{"formula": "Al5GaTe6", "sg": "Cm, no. 8", "xc": "rVV10", "remark": "doubtful: it relaxed to a cell whose proportions differ from the given one's by over 8%", "bulk modulus [GPa]": 26}
{"formula": "ZrTiSe2Te2", "sg": "P2/m, no. 10", "xc": "rVV10", "bulk modulus [GPa]": 33}
{"formula": "Be3HgTe2S2", "sg": "Cmm2, no. 35", "xc": "HSE06 hybrid DFT", "bulk modulus [GPa]": 66}
{"formula": "Cu2Al2Se3Te", "sg": "C2", "xc": "PET-OMat-S (machine-learned potential)", "bulk modulus [GPa]": 59}
{"formula": "Na2CdBr3Cl", "sg": "Amm2", "xc": "PET-OMAD-S (machine-learned potential)", "bulk modulus [GPa]": 15}
{"formula": "Cs2ZnSnSe4", "sg": "I-42m", "xc": "HSE06 hybrid DFT", "bulk modulus [GPa]": 19}
{"formula": "SrIrCoO6", "sg": "P312", "xc": "PET-OMat-S (machine-learned potential)", "bulk modulus [GPa]": 94}
{"formula": "Ba2MgCd", "sg": "P4/mmm", "xc": "PET-OMat-S (machine-learned potential)", "bulk modulus [GPa]": 16}
{"formula": "HgSnSe", "sg": "P3m1, no. 156", "xc": "GGA-PBEsol", "bulk modulus [GPa]": 29}
{"formula": "RbKMg2Bi2", "sg": "P4mm", "xc": "r2SCAN meta-GGA", "bulk modulus [GPa]": 21}
{"formula": "Cd2Zn2S3Se", "sg": "R3m, no. 160", "xc": "Stillinger-Weber (force field)", "bulk modulus [GPa]": 71}
{"formula": "Na2CdSiSe4", "sg": "I-42m, no. 121", "xc": "PET-OMAD-S (machine-learned potential)", "bulk modulus [GPa]": 30}
{"formula": "InAlBSb3", "sg": "Imm2", "xc": "r2SCAN meta-GGA", "bulk modulus [GPa]": 60}
{"formula": "YAlO2S", "sg": "P4mm, no. 99", "xc": "MACE-MPA-0 (machine-learned potential)", "bulk modulus [GPa]": 125}
{"formula": "Hf6AlN", "sg": "R-3, no. 148", "xc": "PET-OMAD-S (machine-learned potential)", "bulk modulus [GPa]": 119}
{"formula": "Ir2CoZn", "sg": "I-4m2, no. 119", "xc": "GGA-PBEsol", "bulk modulus [GPa]": 282}
{"formula": "W3Mo5", "sg": "Pmm2, no. 25", "xc": "PET-OMAD-S (machine-learned potential)", "bulk modulus [GPa]": 273}
{"formula": "MnFe3Co4Ni8", "sg": "Pmm2, no. 25", "xc": "GGA-PBEsol", "bulk modulus [GPa]": 214}
{"formula": "BaAuGa", "sg": "P213, no. 198", "xc": "GGA-PBEsol", "bulk modulus [GPa]": 52}
{"formula": "Y2TaNbN4O2", "sg": "Pm, no. 6", "xc": "HSE12+SOC", "bulk modulus [GPa]": 186}
{"formula": "Nb4Ru", "sg": "C2/m", "xc": "GGA-PBEsol", "bulk modulus [GPa]": 210}
{"formula": "Y2SnTe4", "sg": "C2/m, no. 12", "xc": "GGA-PBEsol", "bulk modulus [GPa]": 32}
{"formula": "Ta4NbW5", "sg": "P4/mmm, no. 123", "xc": "PET-MAD-S 1.6 (machine-learned potential)", "bulk modulus [GPa]": 181}
{"formula": "Fe5SbAs3", "sg": "Imm2, no. 44", "xc": "PET-OMat-S (machine-learned potential)", "bulk modulus [GPa]": 93}